DFT results

Q: What does rev-vdW-DF2//r²SCAN+rVV10 give for MoCl5 adsorbed on a full inhibitor layer of butanoic acid (bound by nPrCOOH → C4H7O2* + ½ H2; 5.6 per nm²) on pristine (100) surface of TiN (1.78 nm² cell) (remark: not checked against measurements; the adsorbed precursor is ionized, so this holds only at about one per cell)?
A: The molecular adsorption energy (negative if bound) is -1.33 eV.

Q: What does transition-state theory on rev-vdW-DF2//r²SCAN+rVV10 give for the reaction [C6H6N]* + MoF6 → F* + [C6H6N]MoF5* at a full inhibitor layer of aniline (bound by aniline → C6H6N* + ½ H2; 2.7 per nm²) on bare W(110) (1.48 nm² cell, gas at 10 Pa) (remark: not checked against measurements; an unconfirmed saddle; with estimated vibrations)?
A: The log10 of the rate constant of the reaction from the adsorbed state in s⁻¹ (400 °C) is 4.9.

Task: estimate the r²SCAN+rVV10 result for the reaction Cu(hfac)2 → C10HCuF12O4* + H* (by C-H scission; Cu(hfac)2 = bis(hexafluoroacetylacetonato)copper) on bare (0001) face of ruthenium (1.57 nm² cell) (remark: not checked against measurements).
Answer: reaction energy (from the separated reactants to the adsorbed products) -5.33 eV

Q: What does transition-state theory on optB88-vdW//r²SCAN+rVV10 give for the reaction Cl* + RuO4 → RuO4Cl* (bound by one of its O in the place of that Cl) on chlorinated monoclinic HfO2(-111), with 2.3 terminal Cl and 6.9 bridging Cl per nm² (1.31 nm² cell, gas at 10 Pa) (remark: r2SCAN+rVV10 missed its lab check on sticking probabilities; includes the strain of a crowded layer; the product can fall back, so it assumes a further step that takes 1 s)?
A: The log10 of the net rate per site in s⁻¹, ignoring competing reactions (150 °C) is -19.0, the log10 of the net rate per site in s⁻¹, ignoring competing reactions (250 °C) is -17.7, the log10 of the net rate per site in s⁻¹, ignoring competing reactions (350 °C) is -16.8 and the log10 of the net rate per site in s⁻¹, ignoring competing reactions (450 °C) is -16.1.

Q: What does transition-state theory on optB88-vdW//r²SCAN+rVV10 give for the reaction Ru(chd)(CO)2* + H2 → RuH(CO)2(chd·H)* (and then RuC8H10O2 leaves to the gas) on β-Si3N4(0001) with 6.0 OH and 6.0 NH per nm², carrying the product of Ru(chd)(CO)3 → Ru(chd)(CO)2* + CO (1.50 nm² cell, gas at 10 Pa) (remark: not checked against measurements; a higher saddle may lie on the way; a lower path may exist; an unconfirmed saddle; the adsorbed and transition states count from slightly different forms of the surface; the reference surface relaxed to a lower form; the saddle may be that of another motion; the slab has a lower form; with estimated vibrations)?
A: The log10 of the rate constant of the reaction from the adsorbed state in s⁻¹ (250 °C) is 1.4.

Q: What does transition-state theory on rev-vdW-DF2//r²SCAN+rVV10 give for the reaction [C6H6N]* + NiCp2 → C5H5* + [C6H6N]Ni(C5H5) (NiCp2 = bis(cyclopentadienyl)nickel) at a full inhibitor layer of aniline (bound by aniline → C6H6N* + ½ H2; 5.4 per nm²), less one molecule per cell, on bare (111) face of copper (1.48 nm² cell, gas at 10 Pa) (remark: not checked against measurements; a higher saddle may lie on the way; a lower path may exist; an inhibitor lifts off the surface, over an unknown barrier; from a constrained structure, not a true saddle; with estimated vibrations)?
A: The log10 of the net rate per site in s⁻¹, ignoring competing reactions (150 °C) is -33.6, the log10 of the net rate per site in s⁻¹, ignoring competing reactions (250 °C) is -27.1 and the log10 of the net rate per site in s⁻¹, ignoring competing reactions (350 °C) is -22.7.

Q: What does rev-vdW-DF2//r²SCAN+rVV10 give for the reaction O-H* + Ru(EtCp)(dmpd) → O-Ru(EtCp)* + Hdmpd (Ru(EtCp)(dmpd) = (2,4-dimethylpentadienyl)(ethylcyclopentadienyl)ruthenium) on amorphous MoO3 with an OH density of 4.1 nm⁻², as a model of native Mo oxide (1.46 nm² cell) (remark: r2SCAN+rVV10 missed its lab check on barriers; an electron probably moves on adsorption; from a constrained structure, not a true saddle; its electronic state is in doubt; one patch of a glass that a learned potential made; the adsorbed molecule is an ion)?
A: The activation barrier (from the adsorbed state) is 0.85 eV.

Task: estimate the transition-state theory on r²SCAN+rVV10 result for the reaction Mo(CO)6 → Mo(CO)6* (between the inhibitors) at a full inhibitor layer of iodoethane (bound by EtI → C2H5* + I*; 2.6 per nm²), less one molecule per cell, on bare (110) face of molybdenum (1.54 nm² cell, gas at 10 Pa) (remark: not checked against measurements; from a constrained structure, not a true saddle; the inhibitors move aside, over an unknown barrier; the top is only an upper limit; the top may be a constrained point on the way into the layer; with estimated vibrations).
Answer: log10 of the reverse rate constant in s⁻¹ (250 °C) -17.0 and log10 of the reaction probability per collision (250 °C) 0.0